Computed values

* (H3O)H3PO4(H2PO4) [P1, no. 1], nonmagnetic calculation: r²SCAN+rVV10 calculated band gap 6.5 eV